First-principles data

| Formula | Case | Method | Remark | Result |
|---|---|---|---|---|
| orthorhombic PdSi (011) on top of orthorhombic BaGeO3 (001) | - | r2SCAN+rVV10 | - | shortest interfacial contact distance 1.75 angstrom; dipole-induced potential shift at the interface 3.04 eV |
| tetragonal Nb5Se4 (110) on top of hexagonal NiAs (10-10) | - | r2SCAN+rVV10 | - | separation work 0.99 J/m2; shortest interfacial contact distance 2.59 angstrom; work function of Nb5Se4 minus that of NiAs -1.38 eV |
| fcc Rh (111) on top of antifluorite Li2O (111) | - | r2SCAN+rVV10 | this method failed a lab check: work of separation | separation work 0.77 J/m2 |
| bilayer with WTe2 on top of PtSSe | - | r2SCAN+rVV10 | - | interlayer binding energy 15.94 meV/Å^2; vertical distance between the layers 3.694 angstrom; interface dipole (ID) -0.119 eV |
| orthorhombic KAuO2 (011) covered by rhombohedral MgAl2Se4 (0001) | - | r2SCAN+rVV10 with HSE06 band edges | - | valence band lineup (MgAl2Se4 measured from KAuO2) 0.57 eV; conduction band lineup (MgAl2Se4 measured from KAuO2) -0.37 eV |
| double perovskite Ca3WO6 (10-1) contacted by hexagonal LaCu2 (10-11) | - | r2SCAN+rVV10 with HSE06 band edges | this method failed a lab check: a barrier's change between two metals on one substrate | Schottky barrier Φn 0.47 eV; Schottky barrier Φp 4.15 eV |
| P-6m2 InSe(0001) on R-3m CaGa2As2(20-25) | - | r2SCAN+rVV10 | - | separation work 0.29 J/m2; shortest interfacial contact distance 2.72 angstrom; dipole-induced potential shift at the interface 0.67 eV |
| orthorhombic PtGe2 (010) on top of delafossite CuCrO2 (1-102) | - | r2SCAN+rVV10 | this method failed a lab check: work of separation | separation work 1.44 J/m2 |
| cubic Si (110) covered by tetragonal ZnGeAs2 (110) | - | r2SCAN+rVV10 with dielectric-dependent hybrid r2SCAN band edges | not checked against measurements | valence band lineup (ZnGeAs2 measured from Si) 0.15 eV; conduction band lineup (ZnGeAs2 measured from Si) 0.01 eV |
| hexagonal LiO (10-10) covered by trigonal AgScSe2 (10-12) | - | r2SCAN+rVV10 with HSE06 band edges | - | valence band lineup (AgScSe2 measured from LiO) 1.40 eV; conduction band lineup (AgScSe2 measured from LiO) -1.61 eV |
| monolayer GeSe on Bi(0001) | - | r2SCAN+rVV10 | - | unrelaxed W_sep 0.385 J/m2; vertical distance between the monolayer and the surface 3.171 angstrom; contact work function 4.112 eV; shift of the vacuum level caused by the 2D overlayer 0.240 eV |
| Zn on a GaP (001) substrate | - | r2SCAN with HSE06 band edges | this method failed a lab check: a barrier's change between two contacts on one III–V crystal; this method failed a lab check: a barrier's change between two nitrides or other such compounds on Si or Ge | Schottky barrier Φn 1.32 eV; Schottky barrier Φp 0.92 eV |
| tetragonal CoPt (101) on top of tetragonal Li2CN2 (101) | - | r2SCAN+rVV10 | this method failed a lab check: work of separation | separation work 0.73 J/m2 |
| F-43m GaSb(100) on I-42d CdSnAs2(100), fit 3 | - | r2SCAN+rVV10 | not checked against measurements | valence band lineup (GaSb measured from CdSnAs2) 0.51 eV; conduction band lineup (GaSb measured from CdSnAs2) 0.80 eV |
| MAX-phase Ti2AlN (0001) on top of rhombohedral InSe (0001) | - | r2SCAN+rVV10 | - | shortest interfacial contact distance 2.45 angstrom; dipole-induced potential shift at the interface -0.19 eV |
| VN on F-terminated diamond(111) | - | r2SCAN with HSE06 band edges | this method failed its lab check | Schottky barrier Φn 2.50 eV; Schottky barrier Φp 2.80 eV |
| trigonal BaMg2Sb2 (10-11) contacted by monoclinic NbSb2 (20-1) | - | r2SCAN+rVV10 with HSE06 band edges | this method failed a lab check: a barrier's change between two metals on one substrate | Schottky barrier Φn 0.95 eV; Schottky barrier Φp 0.21 eV |
| InxAl1−xP (x = 0.375)/Al0.25Ga0.75As0.625P0.375 heterojunction grown on AlAs0.5P0.5(001) | - | HSE06 + spin-orbit coupling | - | conduction band lineup (Al0.25Ga0.75As0.625P0.375 measured from In0.375Al0.625P) 0.334 eV; valence band lineup (In0.375Al0.625P measured from Al0.25Ga0.75As0.625P0.375) -0.505 eV; theoretical band gap of In0.375Al0.625P 2.163 eV; theoretical band gap of Al0.25Ga0.75As0.625P0.375 1.992 eV |
| Pb on a ZnS (110) substrate | - | r2SCAN with HSE06 band edges | this method failed a lab check: a barrier's change between two contacts on one III–V crystal; this method failed a lab check: a barrier's change between two nitrides or other such compounds on Si or Ge | Schottky barrier Φn 1.50 eV; Schottky barrier Φp 1.85 eV |
| PtSi(110)/Si(111) interface with B substituted for Si | 1.3×10¹⁴/cm² | HSE06 hybrid DFT | an idealized interface; the same calculation in r2SCAN failed its lab check | n-type Schottky barrier ΦBn 0.99 eV; φB,p 0.16 eV |
| Pd2B on a 3C-SiC (001) substrate | - | r2SCAN meta-GGA | - | energy per unit interface area 1.09 J/m2 |
| Tl(0001) on TaC(110) (rock salt structure) | - | r2SCAN+rVV10 | - | ideal work of separation (W_sep) 1.94 J/m2; effective work of adhesion min(W_sep, 2γ_metal) 0.94 J/m2; contact angle (CA) 0 deg; interface distance d_int 2.28 angstrom |
| Ia-3 Gd2O3(110) on R3c LiTaO3(11-20) | - | r2SCAN+rVV10 | - | separation work 2.10 J/m2; shortest interfacial contact distance 1.91 angstrom |
| HfSSe on Mo0.25W0.75Se2 | - | r2SCAN+rVV10 | - | interlayer binding energy 15.67 meV/Å^2; vertical distance between the layers 3.541 angstrom; interface dipole (ID) 0.066 eV |